Calculated properties

According to r²SCAN+rVV10, Er at the As position (ErAs) in As2Se3 [#12] (on the 4i site with 6 Se neighbours at a mean 2.68 Å) has a Bader charge of the Er atom (defect charge 0) of 1.83 e.